{"formula": "Cs2N2F", "sg": "C2/m", "xc": "PET-MAD-S 1.6 (machine-learned potential)", "remark": "without LO-TO splitting", "top zone-centre optical mode [1/cm]": 1928}